The initial uptake of tetrakis(dimethylamido)hafnium with no inhibitor on native molybdenum oxide, modeled as amorphous MoO3 with 4.1 OH groups per nm², compared with amorphous HfO2 with 6.7 OH groups per nm² (precursor pressure of 10 Pa) was studied in transition-state theory on optB88-vdW//r2SCAN+rVV10 (no better than guessing on published processes) (remark: r2SCAN+rVV10 missed its lab check on sticking probabilities; first steps on ideal surfaces, not a film's selectivity; one patch of a glass that a learned potential made; this approach missed its lab check on selectivity; uptake on oxidised Mo may be too high), where its base-10 logarithm of the oxidized-Mo-to-HfO2 uptake rate ratio at 150 °C equals 0.0, its base-10 logarithm of the oxidized-Mo-to-HfO2 uptake rate ratio at 250 °C equals 0.0 and its base-10 logarithm of the oxidized-Mo-to-HfO2 uptake rate ratio at 350 °C equals 0.0.